Q: What does r2SCAN+rVV10 give for a surface Si atom (bonded to 3 N, and to Cl of the adsorbate; 0.2 Å below the adsorbate-free surface's top heavy atom) beside the adsorbed product of the step HfCl3* → HfCl2* + Cl* (earlier: HfCl4 dissociates at its bond to Cl) on β-Si3N4 (0001) surface without adsorbates (surface coverage 0.67 nm⁻²) (remark: the surface is metastable, as it has a lower form; the product may have lower forms)?
A: The minimum Si–N bond length is 1.63 angstrom, the max. Si-N bond distance is 1.79 angstrom and the surface–adsorbate Si–Cl bond length is 2.05 angstrom.